First-principles data

[PBEsol] TaW3Se8 (Pmm2), neutral Se vacancy (site 4 of 4), 24-atom cell (remark: doubtful): electronic DOS in a window of about ±0.4 eV centered on the Fermi energy = 0.308 states/eV per atom
[r2SCAN] CdSnPBi (R3m), In substituting for Sn, 1 in 7: electronic DOS in a window of about ±0.4 eV centered on the Fermi energy = 0.141 states/eV per atom